Computed values

crystal	method	slope of SFE versus solute concentration [mJ/m² per at.%]	stacking fault energy of the pure metal [mJ/m²]	solute misfit volume [Å³]
I in Cu	r²SCAN	-10.1	51.1	16.4
Zn in the Cu matrix	r²SCAN	-2.72	51.1	1.91
Co in Cu	r²SCAN	5.64	51.1	0.419